Crystal	Symmetry	Functional	Remark	Formation energy referenced to the Ima2 phases of SiPBr and GePBr [meV per atom]
monoclinic Si<sub>3</sub>GeP<sub>4</sub>Br<sub>4</sub>	No. 5	PET-MAD-S 1.6 (machine-learned potential)	doubtful: it includes the strain energy of another functional's geometry	-13.20